Computed values

According to r2SCAN on HSE06 geometries, a nearest-neighbor As_{Ga}–Vac_{Ga} pair in ZB GaAs (charge -2, spin 1/2, about Cs symmetry, nucleus: As with 4 As at 2.50 to 2.58 Å, part of the defect, 2.58 Å from the atom with the most spin) has a quadrupole coupling constant e²qQ/h of ⁷⁵As of -57.1 MHz and a Voronoi spin population of the atom of 0.070 electrons.